{"formula": "indium gallium oxide (amorphous, 2 In per 1 Ga)", "case": "In atom (bonded to 6 O; 3.38 Å from the defect) at an O vacancy holding one H (charge +1; as H on metal; the missing O was bonded to 2 In and 1 Ga; nearest metals Ga at 1.9 Å, In at 2.1 Å, In at 2.2 Å, In at 3.4 Å and In at 3.6 Å)", "xc": "r2SCAN", "remark": "such values missed their lab check, which had only other elements; a learned potential made the glass; the sign means little, as η is near 1", "C_Q(¹¹⁵In) [MHz]": 306, "electric field gradient asymmetry parameter": 0.95}
{"formula": "rutile titanium dioxide", "sg": "#136", "case": "V_O defect, net magnetization 0 μB (q = +2), 1 μB (q = +1)", "xc": "HISS", "remark": "depends on the cell's size; such values missed their lab check", "vertical optical ionization energy, electron to the conduction band, initial charge state +1 [eV]": 1.92}
{"formula": "S_O near the a-HfO2/monolayer MoS2 interface", "case": "at a depth of 1.4 Å in amorphous HfO2 from interface 2, 3-fold coordinated by Hf", "xc": "HSE06+D3(BJ)", "remark": "one site in one model; a metastable level; a nearby site is lower; a lower state of another sort isn't counted; includes a wider rearrangement of the stack; its depth differs with its charge; this method missed its lab check; includes rebonding", "vertical charge transition level (+4 → +3, at the charge-+4 geometry) above the valence band edge of monolayer MoS2 [eV]": 1.80, "reorganization energy in the final charge state, q = +4 → +3 [eV]": 0.70, "configuration coordinate displacement ΔQ for the +4/+3 transition [amu^½ Å]": 11.1}
{"formula": "wurtzite gallium nitride", "case": "nearest-neighbor H_i–F_i pair, total magnetic moment 1 μB for q = +1 and 0 μB for q = 0, metastable configuration at q = 0", "xc": "DD-r2SCAN", "remark": "the same atoms are lower as another defect; such values missed their lab check", "classical (Franck-Condon) emission energy for radiative electron capture at charge +1 [eV]": 0.94, "E_opt (vertical), hole photoionization to the valence band from charge +1 [eV]": 2.75}
{"formula": "cubic gallium antimonide", "case": "Cu_Ga defect, net magnetization 1 μB (q = -1), 0 μB (q = -2)", "xc": "DD-r2SCAN", "remark": "depends on the cell's size", "configuration coordinate displacement ΔQ for the -1/-2 transition [amu^½ Å]": 1.31, "largest atomic displacement between the -1 and -2 charge states [angstrom]": 0.04}
{"formula": "amorphous In-Ga-Zn oxide (In:Ga:Zn = 2:3:1)", "case": "O atom (bonded to 2 In, 1 Ga and 1 Zn; 3.28 Å from the defect) at an O vacancy holding two H (charge +2; as one H on metal and a hydroxyl; the missing O was bonded to 1 In, 2 Ga and 1 Zn; nearest metals Ga at 1.8 Å, Ga at 2.3 Å, In at 2.4 Å, Zn at 2.8 Å and Ga at 3.4 Å)", "xc": "LAK on r2SCAN geometries", "remark": "such values missed their lab check; a learned potential made the glass", "¹⁷O NMR quadrupolar coupling parameter C_Q [MHz]": 2.80}
{"formula": "IGZO (InGaZnO4)", "sg": "#10", "case": "nearest-neighbor V_Zn–Al_Ga pair, cation-ordered cell, M = 1 μB at charge +1, M = 0 μB at charge 0", "xc": "HSE06", "remark": "one charge is never the lowest (negative U); the carrier changes its orbital on the way; from an extrapolated curve; such barriers missed their lab check, and real ones can be far lower", "classical barrier for hole capture at charge state 0 (configuration-coordinate diagram) [eV]": 0.00}
{"formula": "reaction Co(iPr-amd)2* + H* → Co(iPr-amd)* + HiPr-amd* on Co/Si-terminated CoSi(100) precovered with 10.2 H per nm²", "case": "1.56 nm² cell, HiPr-amd: N,N'-diisopropylacetamidine, iPr-amd: N,N'-diisopropylacetamidinate", "xc": "r2SCAN+rVV10//rev-vdW-DF2", "remark": "the same calculation in rev-vdW-DF2 missed its lab check on clean surfaces' barriers; the barrier may be far too high, as the path may not begin at the reactant's lowest pose; close to its periodic image, so may depend on the cell's size; the clean surface was searched harder than the layer; the slab's lower magnetic state isn't used; the clean surface's cell may differ in width; it binds differently on the clean surface", "transition-state destabilisation relative to the clean surface, both energies referenced to the gas (positive = less stable) [eV]": 2.65}
{"formula": "ruthenium at the symmetric [-111] tilt boundary Σ7 (321) of fcc iridium", "case": "on Ir sites, solute coverage 3.62 atoms/nm²", "xc": "PBEsol+SOC + Landauer transport", "remark": "the same calculation in r2SCAN missed its lab check on pure metals' clean boundaries; the solute hardly binds there; the solute's site lies off the boundary plane; may not be converged", "solute-induced increase in specific grain boundary resistance [fΩ m²]": 0.057, "specific resistance [fΩ m²]": 0.800, "mean electron reflection probability [%]": 60.5, "areal Landauer conductance [×10¹⁵ S/m²]": 0.7557}
{"formula": "H interstitial near the amorphous HfO2/amorphous Al2O3 interface", "case": "site in a-Al2O3 at 1.0 Å from interface no. 1, bound to 1 O in the +1 state and to 1 Al plus 1 Hf in the -1 state", "xc": "HSE06", "remark": "one site in one model; shallow levels aren't counted", "equilibrium charge state for EF = E_VBM of a-HfO2 [e]": 1, "stable charge state at the CBM of amorphous HfO2 [e]": -1}
{"formula": "amorphous HfO2 on monolayer WS2", "case": "W atom (bonded to 5 S at 2.37 to 2.41 Å; 2.4 Å from the defect's centre; 3.0 Å into the monolayer WS2 from the other interface) at an S vacancy (charge -1; spin moment 1 μB; 1.5 Å into the monolayer WS2 from the interface) in a stack", "xc": "PBEsol ΔSCF on HSE06+D3(BJ) geometries", "remark": "atoms' shifts narrowly missed their lab check; one small model of the interface; the mean of any spin-split line", "W 4f core-level binding energy shift, referenced to the mean line inside monolayer WS2 without the defect [eV]": -0.84}
{"formula": "h-boron nitride", "sg": "#194", "case": "C_N defect, net magnetization 0 μB (q = +1), 1 μB (q = 0)", "xc": "r2SCAN", "remark": "one charge would lose its carrier to a band; this method missed its lab check", "(0/+) defect level above the top of the valence band [eV]": -0.17, "(0/+) defect level below the bottom of the conduction band [eV]": 4.96}
{"formula": "nickel monosilicide (NiSi)", "sg": "#62", "case": "solute Be atoms, rich limits from the elemental reference phases or the onset of spontaneous vacancy formation, neglecting secondary compound phases", "xc": "optB86b-vdW on r2SCAN geometries", "remark": "the same calculation in r2SCAN missed its lab check", "Ni-rich equilibrium activation enthalpy of diffusion via V_Si, with its most stable site as the zero of energy [eV]": 1.82, "Si-rich equilibrium activation enthalpy of diffusion via V_Si, with its most stable site as the zero of energy [eV]": 2.81}
{"formula": "clean InAs(110)", "case": "adsorbed product of the step HfCl4 → HfCl3* + Cl*, adsorbate coverage of 0.64 per nm²", "xc": "r2SCAN on r2SCAN+rVV10 geometries", "remark": "the product may have lower forms", "vacuum-level shift upon adsorption (vs. the adsorbate-free surface) [eV]": 0.22}
{"formula": "aqueous Si–Si hydrolysis of the silicon model cluster SiF3–SiH2SiH3", "case": "associative pathway in pure water, 3 extra explicit H2O", "xc": "ωB97M-V/SMD//B3LYP-D4", "remark": "this method missed its lab check", "in vacuo electronic energy contribution to the free energy of activation at 25 °C [kJ/mol]": 118.7, "continuum solvation contribution to the Gibbs energy of activation at 25 °C [kJ/mol]": -74.3, "zero-point energy contribution to the Gibbs free energy of activation at 25 °C [kJ/mol]": -0.5, "thermal enthalpy contribution to the Gibbs free energy of activation at 25 °C [kJ/mol]": -0.7, "entropy term (-TΔS) of the free energy barrier at 25 °C [kJ/mol]": 43.0}
{"formula": "CH3CH(CH3)OH on the mixed silicon/titanium-terminated Ti5Si3 (0001) surface", "xc": "detailed balance with unit sticking on RPBE//rev-vdW-DF2", "remark": "the same calculation in rev-vdW-DF2 missed its lab check on binding energies; the program warned about an electronic state", "base-10 logarithm of the desorption rate constant in s⁻¹ at 200 °C": 12.0, "base-10 logarithm of the desorption rate constant in s⁻¹ at 300 °C": 12.7, "base-10 logarithm of the desorption rate constant in s⁻¹ at 400 °C": 13.2}
{"formula": "transition state of the gas-phase oxygen transfer Rh(EtCp) + N2O → RhO(EtCp) + N2", "case": "singlet reaction channel", "xc": "ωB97X-D3(BJ)", "remark": "spin-contaminated", "abs(ν_imag) [cm⁻¹]": 83, "Rh···N separation in the additional bonding contact between the reactants [angstrom]": 2.02, "order of the additional rhodium-nitrogen bond between the two reacting species from Mayer analysis": 0.56, "Σq_Hirshfeld (atoms of reactant 1) [e]": 0.44, "absolute net spin population of the first-reactant fragment": 0.73}
{"formula": "amorphous phase of In-Ga-Zn-O with 3:2:1 cation stoichiometry", "case": "O atom (bonded to 4 In; 3.02 Å from the defect) at an O vacancy holding one H (charge +1; as H on metal; the missing O was bonded to 2 In and 1 Ga; nearest metals Ga at 1.8 Å, In at 2.2 Å, In at 2.3 Å, In at 3.6 Å and Ga at 3.7 Å)", "xc": "HSE06 on r2SCAN geometries", "remark": "such values missed their lab check; a learned potential made the glass", "¹⁷O NMR quadrupolar coupling parameter C_Q [MHz]": 1.42}
{"formula": "ZrB2", "sg": "P6/mmm", "case": "Si migration by the vacancy mechanism, on Zr's site, paired with a vacancy of Zr", "xc": "r2SCAN", "remark": "this method missed its lab check; may not be converged with the cell's size", "activation energy of diffusion at a fixed vacancy concentration [eV]": 3.32}
{"formula": "Sr+Si co-substituted GaN in the zinc blende structure (cation site fractions: Sr 4.17%, Si 4.17%)", "case": "σ = 0, single SQS configuration, Ga44Sr2Si2N48", "xc": "r2SCAN", "remark": "not checked against measurements", "total energy difference with respect to the wurtzite phase [meV per formula unit]": 33.2}
{"formula": "dried amorphous SiO2 substrate with exposed, strained silicon sites and 1.4 × 10¹⁴ free OH groups per cm²", "case": "C atom (bonded to 2 H and 2 C; one of 2 alike) of intact adsorbed BuNH2, adsorbate coverage of 0.69 per nm²", "xc": "r2SCAN ΔSCF on r2SCAN+rVV10 geometries", "remark": "not checked against measurements; one small patch, and a learned potential made the glass; the surface is metastable, as it has a lower form", "core-level C 1s binding-energy shift (relative to C bonded to 2 H and 2 C in gaseous BuNH2, a mean over 2 such atoms) [eV]": 0.36, "initial-state part of the C 1s shift (relative to C bonded to 2 H and 2 C in gaseous BuNH2, a mean over 2 such atoms) [eV]": 1.01, "final-state (screening) part of the C 1s shift (relative to C bonded to 2 H and 2 C in gaseous BuNH2, a mean over 2 such atoms) [eV]": -0.65}
{"formula": "gas-phase abstraction Ti(CH3)2Cp2 + CH3 → Ti(CH2)(CH3)Cp2 + CH4", "xc": "ωB97X-D3(BJ)", "activation entropy at 298 K and 1 bar relative to the separated reactants on the doublet surface [J/(mol K)]": -136.2, "ΔZPVE from the separated reactants to the doublet TS [kJ/mol]": -1.6}
{"formula": "SnS-type Janus monolayer SnGeS2 having Ge–S atoms on the top face and Sn–S atoms on the bottom face", "case": "with no polar displacement, on the polar form's lattice", "xc": "r2SCAN+rVV10", "remark": "not checked against measurements", "ΔE vs. the polar structure [meV per 4-atom cell]": 497.21}
{"formula": "AlSb (F-43m) with Zn on 1.56% of the Al sites (2.7×10²⁰ cm⁻³)", "case": "periodic array of neutral dopants, at the undoped r2SCAN+rVV10 lattice, no spin-orbit coupling", "xc": "r2SCAN", "remark": "not checked against measurements", "Ec(L) − E_CBM in the undoped host [eV]": 0.229, "doping shift ΔEL − ΔEc of the CB valley at L relative to the band edge [eV]": -0.005, "CBM-referenced Gamma-valley energy of the dopant-free host [eV]": 0.626, "doping-induced change in the conduction valley offset EΓ − Ec [eV]": -0.005}